Simulation summary

Calculations on Pb₃CdS₂Se₂ [#160] (-2.25% biaxial strain in the (11-20) plane) with vdW-DF-cx yield a hole conductivity effective mass (directional harmonic mean) of 0.243 m0, a strain-induced change in total energy of 7.845 meV atom⁻¹ and an average of the two in-plane principal stresses (tension taken as positive) of -2.198 GPa.